Calculated properties

With HISS, we obtain for PbLi2GeCl6 (R3) a lowest zone-center optical phonon frequency (negative if imaginary) of 51.40 1/cm. Calculations on La4Se3OAt4 (Cm) with PET-MAD-S 1.6+D3(BJ) (machine-learned potential) yield a lowest zone-center optical phonon frequency (negative if imaginary) of -86.06 1/cm. With EAM (force field), we obtain for W5AlTa4 (P4/mmm) (-0.5% biaxial strain in the (001) plane) a lowest zone-center optical phonon frequency (negative if imaginary) of 48.01 1/cm. Calculations on Hf3S5Se (R3) with HSE06+D3(BJ) yield a lowest zone-center optical phonon frequency (negative if imaginary) of 58.95 1/cm.